Calculated properties

- ScGe$_2$TaO$_6$ (Pmm2): LDA electron effective mass m* 0.55 m_0
- Si$_2$GeSn (P-6m2), biaxially strained by +2.4% in the (0001) plane, cell otherwise fixed: PBEsol average distance from each atom to its closest neighbor 2.487 angstrom, shortest Si–neighbor distance in the first coordination shell 2.397 angstrom, largest Si–ligand distance in the first coordination shell 2.611 angstrom